Simulation summary

* Al$_{2}$Au [Fm-3m], one H atom captured by the Au monovacancy, H at a site neighboring 4 Al: DFT (r2SCAN) (remark: not checked against measurements) ZPE-uncorrected E$_{bind}$(H_i–vacancy) with attraction taken as positive 0.91 eV, E$_{bind}$(H_i–vacancy) incl. ZPE (attraction positive) 1.00 eV
* MoN [Pnma], H trapped at a vacancy of N, H next to 6 Mo: PBEsol on rescaled r2SCAN geometries (remark: not checked against measurements) ZPE-uncorrected E$_{bind}$(H_i–vacancy) with attraction taken as positive 2.49 eV, zero-point-corrected vacancy binding energy E$_{bind}$ of interstitial H (ZPE from r2SCAN, positive when binding is favorable) 2.61 eV
* Ni3Al [Pm-3m], H trapped at a vacancy of Al, H next to 5 Ni, one Ni atom moved from its own site to a site of Al: r2SCAN+rVV10 on rescaled r2SCAN geometries (remark: not checked against measurements; run without spin, though r2SCAN would give the crystal moments; run without spin, though it lies lower with spin) ZPE-uncorrected E$_{bind}$(H_i–vacancy) with attraction taken as positive 0.18 eV, zero-point-corrected vacancy binding energy E$_{bind}$ of interstitial H (ZPE from r2SCAN, positive when binding is favorable) 0.18 eV
* TiC [Fm-3m], one H atom captured by the Ti monovacancy, 5-fold Ti-coordinated H, matrix C moved away from the lattice positions: DFT (r2SCAN) (remark: not checked against measurements; the lone vacancy reconstructs, with host C displaced off the lattice sites) ZPE-uncorrected E$_{bind}$(H_i–vacancy) with attraction taken as positive 1.79 eV, E$_{bind}$(H_i–vacancy) incl. ZPE (attraction positive) 1.93 eV